DFT results

Q: What does PBEsol give for PaC2 in I4/mmm?
A: The density of states within about 0.2 eV of the Fermi energy is 0.795 states/eV per atom and the Fermi-surface average of v_F is 3.808 10⁵ m/s.